Calculated properties

formula  space group  case  theory  result
La₃GeCl₃  I4₁32, No. 214  -  r²SCAN+rVV10  bulk modulus 36 GPa
KCuO  I4/mmm  (110) surface  the study of adsorption in HSE06 (starting from r²SCAN's structures)  CO adsorption energy (HSE06) -1.11 eV
CsNbSBr₄  C2, No. 5  -  HSE06+D3  calculated band gap E_g 2.71 eV
Sc₄V₂₃HgGe₂₄  C2, No. 5  -  DFT (r2SCAN)  modulus of rigidity 97 GPa; elastic modulus (E) 235 GPa
MgGeP2  I-42d  -  r²SCAN+rVV10  modulus of rigidity 34 GPa; elastic modulus (E) 89 GPa
In₂AsSe  P4/mmm, No. 123  (110) face  DFT-PBEsol  work function φ 4.27 eV
SbTe2  P-3m1  -  rev-vdW-DF2  heat of formation -0.04 eV/atom
Ba(O₂)₂ (barium superoxide)  P1̄, No. 2  -  hybrid DFT (HSE06)  heat of formation -1.08 eV/atom